Task: estimate the r2SCAN+D3(BJ)-ATM result for In$_5$GaN$_6$ [P31m, trigonal].
Answer: hole mass (harmonic mean over directions) 0.134 m_e